First-principles data

Cu at the Σ5 (210)[001] symmetric tilt grain boundary in bcc W, 1.11 solute atoms per nm²
functional: RPBE
remark: the same calculation in r2SCAN missed its lab check
lowest segregation energy E_seg,min with respect to the most stable solute site in bulk W (negative if bound): -1.46 eV